Calculated properties

## Fe2Pt2Ni3 (I4/mmm)
PBEsol+DMFT results
max. long-lived d moment (PM state): 2.298 μ_B
max. d-shell μ_inst: 2.663 μ_B

## LuAu4 (I4/m), (100) surface, 9.9 Å film
PET-MAD-S 1.6 (machine-learned potential) results
E_surf: 1.3 J/m2

## Zr2NiP2 (P63/mmc), (11-20) surface, 7.5 Å film
HSE06 results
workfunction: 3.8 eV

## CdI2-type calcium diiodide (P3̄m1, trigonal), 2D slab, 4-layer-thick film
r2SCAN+D3(BJ) results
theoretical Eg: 4.1 eV
lab value: bulk CaI2 (P-3m1): band gap = 6.0 eV